Simulation summary

cassiterite (tin(IV) oxide), uniaxial strain ε = -3% along [001] by PBEsol → lowest ω_opt(Γ) (< 0 if imaginary) 94.13 cm^-1
MnWPt10 in C2/m by r²SCAN (remark: not the ground state) → net magnetic moment μ 0.43 μ_B/atom
tetragonal KLiCdTe2 in #119 by TASK → effective mass of electrons 0.26 m_e
monoclinic SrLaAgS3 in #12 by PET-OMAD-S (machine-learned potential) → formation energy from the elements -1.60 eV/atom
cubic V3Ag in #223 by AM05 → near-Fermi-level density of states (DOS, window half-width ≈ 0.2 eV) 1.684 states/eV per atom, electron spin polarization in an energy window around E_F 10.87 %, maximum spin magnetic moment on a single atom 0.205 μB
hexagonal NiCu2Sn2 in #187, sheared by +3.6% between the [1-100] and [0001] axes by r²SCAN (remark: without LO-TO splitting) → ω_max(Γ) 245 cm^-1
tetragonal Zn4AuCu in #123 by r²SCAN+rVV10 → near-Fermi-level density of states (DOS, window half-width ≈ 0.2 eV) 0.213 states/eV per atom
triclinic K2Sn2Se5S in #1 by r²SCAN → a 6.964 Å, b 7.033 Å, lattice constant c 8.023 Å, density 3.909 g cm⁻³, nearest-neighbor distance averaged over all atoms 2.650 Å